DFT results

At the HSE06 level, the monoclinic NbS2Cl2 (001) surface (space group C2/m) (top layer S, then 2 Cl, S and 2 Nb, from the bulk band edges) shows an ionisation energy of 6.13 eV.

According to HSE06, the orthorhombic ScVPt2Sn2 (011) surface (space group Pmn21) (top layer Pt0.5Sn (out of ScPtSn), then VPtSn, from the bulk band edges) has an ionisation energy of 4.34 eV.

According to HSE06, the monoclinic NaMnF4 (010) surface (space group P21/c) (top layer F, then F, from the bulk band edges) has an ionisation energy of 8.32 eV.

At the HSE06 level, the hexagonal Rb6HgSe4 (10-10) surface (space group P63mc) (top layer Rb, then 2 Rb, from the bulk band edges) shows an ionisation energy of 3.26 eV.

At the HSE06 level, the tetragonal Ba4Zr3O10 (102) surface (space group I4/mmm) (top layer ZrO2, then BaO, BaO, ZrO2 and BaO, from the bulk band edges) shows an ionisation energy of 5.31 eV.

At the r2SCAN level, the tetragonal BeCdSi2P4 (110) surface (space group I-4) (top layer CdSiP2, then P, from the bulk band edges) shows an ionisation energy of 5.48 eV.

According to r²SCAN+rVV10, the orthorhombic Cd(NH3)2B6O10N2H6 (010) surface (space group Fdd2) (top layer H, then N, from the bulk band edges) has an ionisation energy of 6.36 eV.

At the HSE06 level, the h-BaTiO3 (10-12) surface (top layer 2 O, then Ba3O3 (out of Ba4O4), Ti and O, from the bulk band edges) shows an ionisation energy of 5.75 eV.

At the HSE06 level, the monoclinic (H3O)2ZrF6 (001) surface (space group C2/c) (top layer H, then F (out of HF), a half layer of O, H (out of HF) and H, from the bulk band edges) shows an ionisation energy of 10.81 eV.

At the r2SCAN level, the monoclinic SrCa3IrO6 (010) surface (space group C2) (top layer Ca2O2, then Ca, from the bulk band edges) shows an ionisation energy of 3.32 eV.

At the r2SCAN level, the monoclinic MgGa4O7 (31-1) surface (space group C2/c) (top layer 2 O, then Ga2O, from the bulk band edges) shows an ionisation energy of 7.83 eV.

According to r²SCAN+rVV10, the orthorhombic C9H11ClCuN6 (100) surface (space group Pmn21) (top layer H, then H, CN, 2 C, 2 H, N and CuC3N2H3Cl, from the bulk band edges) has an ionisation energy of 2.59 eV.

According to HSE06, the cubic Zn3BeTe4 (110) surface (space group P-43m) (top layer ZnBeTe2, then Te, from the bulk band edges) has an ionisation energy of 5.69 eV.

According to r2SCAN, the (001) surface of Ag2CuPS4 (space group I-4) (ending in Ag (out of AgCu) over 2 S, from the bulk band edges) has an ionisation energy of 5.04 eV.

According to HSE06, the (011) surface of C14H28CoN2O12 (space group P-1) (ending in HO2 over H, from the bulk band edges) has an ionisation energy of 6.70 eV.

At the HSE06 level, the monoclinic Sn4Se3S (100) surface (space group Pm) (top layer Sn, then Se, from the bulk band edges) shows an ionisation energy of 4.57 eV.

According to r²SCAN+rVV10, the monoclinic C9H10AgNO2 (011) surface (space group P21) (top layer a half layer of H, then H, from the bulk band edges) has an ionisation energy of 5.20 eV.

According to HSE06, the (102) surface of defect chalcopyrite CdGa2Se4 (space group I-4) (ending in Se over CdGa2Se3, from the bulk band edges) has an ionisation energy of 6.69 eV.

At the r2SCAN level, the rhombohedral Sr7Hf(BO3)6 (11-20) surface (space group R-3) (top layer O, then a half layer of Sr and Sr, from the bulk band edges) shows an ionisation energy of 4.37 eV.

According to HSE06, the tetragonal Na2PdCl4 (100) surface (space group P4/ncc) (top layer Cl, then Na, from the bulk band edges) has an ionisation energy of 6.34 eV.

According to r2SCAN, the monoclinic Na2CuV2O4F6·2H2O (001) surface (space group P21/c) (top layer H, then H and O, from the bulk band edges) has an ionisation energy of 5.80 eV.

At the HSE06 level, the (101) surface of Zr2FePdBi2 (space group I-42d) (ending in half a plane of ZrBi over Pd, from the bulk band edges) shows an ionisation energy of 4.05 eV.

At the HSE06 level, the (01-12) surface of LiRhF6 (space group R-3) (ending in F over 2 F, from the bulk band edges) shows an ionisation energy of 10.21 eV.

At the HSE06 level, the (001) surface of Ba2CrO5 (space group C2/m) (ending in O over CrO, from the bulk band edges) shows an ionisation energy of 6.10 eV.

According to r²SCAN+U, the trigonal MnPdTeO6 (10-12) surface (space group P-31c) (top layer 2 O, then 2 O and PdTe, from the bulk band edges) has an ionisation energy of 7.00 eV.

At the r2SCAN level, the (310) surface of IrAs3 (space group Im-3) (ending in As over 2 As and 2 As, from the bulk band edges) shows an ionisation energy of 4.50 eV.

According to r²SCAN+rVV10, the cubic Mg3ZnSe4 (100) surface (space group P-43m) (top layer a half layer of Mg, then 2 Se, from the bulk band edges) has an ionisation energy of 6.05 eV.

According to HSE06, the monoclinic Ba2Ag(PO4)2 (100) surface (space group C2/m) (top layer a half layer of Ag, then O, from the bulk band edges) has an ionisation energy of 6.93 eV.

At the HSE06 level, the corundum-type In2O3 (01-12) surface (space group R-3c) (top layer O, then In, from the bulk band edges) shows an ionisation energy of 7.18 eV. When In2O3 (Ia-3) is measured, the ionisation energy is 8.15 eV.

At the r2SCAN level, the monoclinic Ba2Nb6O15(TeO3)2 (20-1) surface (space group C2/m) (top layer a half layer of O, then 3 O, from the bulk band edges) shows an ionisation energy of 7.24 eV.

According to r²SCAN+U, the orthorhombic Co3(BO3)2 (011) surface (space group Pnnm) (top layer O, then CoO, from the bulk band edges) has an ionisation energy of 6.12 eV.

At the HSE06 level, the rhombohedral TeSe2 (01-18) surface (space group R-3m) (top layer Se, then Te, from the bulk band edges) shows an ionisation energy of 5.26 eV.